DFT results

r²SCAN predicts that Y3BiSe2 [No. 164] has a magnetic moment of 0.00 μB/atom.
r²SCAN predicts that Ni3O2(BO3) [No. 55] has an elongation of the equilibrium shape of 1.3, a flatness of the equilibrium shape of 1.29, a share of the equilibrium shape on its main form of face of 29 %, a mean surface energy of the equilibrium shape of 1.376 J/m², a formation energy of a 5 nm particle of -1.480 eV per atom and a sphericity of the equilibrium shape of 0.90.